Simulation summary

Calculations on Zr2Os3Sb2 (R3m) with r2SCAN with the gap of HSE06, with independent particles yield an extinction coefficient κ of the film at a wavelength of 365 nm of 3.00 and an optical constant n of the film at a wavelength of 365 nm of 4.13.

Calculations on KCaAg10 (P6/mmm) with r2SCAN yield a formation enthalpy of -0.07 eV/atom.

With r2SCAN+rVV10, we obtain for zincblende MgTe (temperature: 300) a lattice contribution to the c-axis thermal conductivity at room temperature from Boltzmann transport theory at the r2SCAN level of 15.37 W/m-K.

With r2SCAN+rVV10, we obtain for CsAg4InSnAs4Se12 (I-4) a total magnetic moment per atom of 0.00 μB per atom.

Calculations on Sc2Tc3Si (R-3m) (spin-orbit: if heavy) with linear response in r2SCAN yield an electron-phonon interaction constant λ of 0.40.

Calculations on Sr2ZrNbO6 (P21/c) with r2SCAN yield an rms group velocity of electrons at the Fermi energy of 3.50 10⁵ m/s, an ωp,a of 2.18 eV, a b-axis plasma frequency of 2.71 eV and a Drude plasma frequency for E ∥ c of 2.42 eV.

Calculations on VW2Se2S2 (P-1) with r2SCAN+rVV10, with HSE06's ε∞ yield an ε(0) of 14.9.

With r2SCAN, we obtain for NiCuAl3 (P3m1) a r2SCAN electron-phonon resistivity at room temperature in the lowest-resistivity direction, including any SOC correction of 4.54 μΩ·cm.